| Crystal | Symmetry | Case | Theory | Remark | Result |
|---|---|---|---|---|---|
| WZrO5 | Cc | - | DFT (PBE) | doubtful: it includes the strain energy of another functional's geometry | formation energy per atom -2.58 eV per atom |
| WSeS (tungsten sulfide selenide) | P-6m2 | substitutional As on the S site (site 1 of 2), 1 out of 12 | PBE+D3(BJ) | doubtful | net magnetic moment of the simulation cell (spin only) 0.156 μB; largest local spin magnetic moment μ_spin 0.021 μB |
| Ru2WNb2Ta | P4mm | substitutional vanadium on the Ta site, 1 out of 4 | SCAN | - | electronic DOS in a window of about ±0.4 eV centered on the Fermi energy 0.868 states/eV per atom |
| ordered W0.5Mo0.5O3 | Amm2 | atomically thin sheet, thickness 1 layer | DFT (PBE) | doubtful | work function φ 7.95 eV |